{"compound": "amorphous In-Zn oxide (In:Zn = 1:3)", "system": "O atom (neighbours Zn at 1.95 Å (which has 3 O), Zn at 1.98 Å (4 O), Zn at 2.10 Å (3 O), In at 2.22 Å (6 O), Zn at 2.41 Å (4 O); 2.23 Å from the defect) at an O vacancy holding one H (charge -1; as H on metal; the missing O was bonded to 4 Zn; nearest metals Zn at 1.3 Å, Zn at 1.7 Å, Zn at 1.7 Å, Zn at 2.8 Å and In at 3.3 Å)", "method": "LAK on r²SCAN geometries", "remark": "such values missed their lab check; a learned potential made the glass; it may ionize in a larger cell; metals trap two of the electrons, and in HSE06 such forms are almost never as stable as charge +1; includes a lasting rearrangement of the glass; the sign means little, as η is near 1", "C_Q (e²qQ/h) of ¹⁷O [MHz]": -1.90, "electric field gradient asymmetry parameter": 0.74}